First-principles data

amorphous In-Zn oxide (In:Zn = 1:1), O atom (bonded to 3 In and 1 Zn at 2.00 to 2.25 Å), defect-free, quenched sample 2 / r²SCAN (remark: such values missed their lab check; a learned potential made the glass) / ¹⁷O quadrupolar coupling constant C_Q 2.38 MHz / asymmetry η_Q of the quadrupole coupling tensor 0.57
amorphous oxide with a metal composition of In:Ga:Zn = 5:1:3, O atom (bonded to 2 In and 2 Zn; 2.96 Å from the defect) at an O vacancy (charge 0; the missing O was bonded to 1 Ga and 2 Zn; nearest metals Ga at 1.6 Å, Zn at 1.7 Å, Zn at 1.7 Å, Zn at 3.0 Å and Zn at 3.2 Å) / r²SCAN (remark: such values missed their lab check; a learned potential made the glass) / ¹⁷O quadrupolar coupling constant C_Q 1.74 MHz / asymmetry η_Q of the quadrupole coupling tensor 0.66
amorphous InGaZnO4 (cooled at 270 K/ps), O atom (neighbours Ga at 1.84 Å (which has 4 O), Zn at 2.01 Å (4 O), Zn at 2.08 Å (4 O), Zn at 2.10 Å (4 O); 2.9 Å from the defect) at interstitial H (charge -1; as H on metal; nearest metals Zn at 1.6 Å, In at 1.9 Å, Zn at 2.9 Å, In at 3.1 Å and Ga at 3.2 Å) / HSE06 on r2SCAN geometries (remark: such values missed their lab check; a learned potential made the glass; usually not the lowest form at this charge; the sign means little, as η is near 1) / ¹⁷O quadrupolar coupling constant C_Q 2.66 MHz / asymmetry η_Q of the quadrupole coupling tensor 0.93
amorphous In-Ga-Zn oxide (In:Ga:Zn = 3:1:2), O atom (bonded to 3 Zn at 1.86 to 1.96 Å), defect-free, quenched sample 7 / r²SCAN (remark: such values missed their lab check; a learned potential made the glass) / ¹⁷O quadrupolar coupling constant C_Q 4.68 MHz / asymmetry η_Q of the quadrupole coupling tensor 0.67
amorphous oxide with a metal composition of In:Ga:Zn = 1:3:6, O atom (bonded to 1 Ga and 2 Zn; 3.05 Å from the defect) at an O vacancy (charge +2; the missing O was bonded to 1 Ga and 3 Zn; nearest metals Zn at 1.9 Å, Zn at 2.4 Å, Ga at 2.8 Å, Zn at 3.0 Å and Zn at 3.1 Å) / r²SCAN (remark: such values missed their lab check; a learned potential made the glass) / ¹⁷O quadrupolar coupling constant C_Q 6.04 MHz / asymmetry η_Q of the quadrupole coupling tensor 0.32
amorphous oxide with a metal composition of In:Ga:Zn = 3:2:1, O atom (bonded to 2 In and 2 Zn at 1.95 to 2.19 Å), no defects, quench #1 / LAK on r2SCAN geometries (remark: such values missed their lab check; a learned potential made the glass) / ¹⁷O quadrupolar coupling constant C_Q 1.51 MHz
amorphous In-Ga oxide (In:Ga = 1:5), O atom (bonded to 2 In and 2 Ga; 2.55 Å from the defect) at an O vacancy holding one H (charge +1; as H on metal; the missing O was bonded to 1 In and 3 Ga; nearest metals Ga at 2.0 Å, In at 2.3 Å, Ga at 2.4 Å, Ga at 2.9 Å and In at 3.6 Å) / r²SCAN (remark: such values missed their lab check; a learned potential made the glass) / ¹⁷O quadrupolar coupling constant C_Q -3.49 MHz / asymmetry η_Q of the quadrupole coupling tensor 0.48
amorphous oxide with a metal composition of In:Ga:Zn = 4:2:3, O atom (bonded to 2 In and 1 Ga; 3.10 Å from the defect) at interstitial H (charge -1; as a hydroxyl; nearest metals Zn at 2.5 Å, Zn at 2.5 Å, In at 2.6 Å, In at 2.9 Å and In at 3.0 Å) / LAK on r2SCAN geometries (remark: such values missed their lab check; a learned potential made the glass; it may ionize in a larger cell; metals trap two of the electrons, and in HSE06 such forms are almost never as stable as charge +1; the sign means little, as η is near 1) / ¹⁷O quadrupolar coupling constant C_Q 3.72 MHz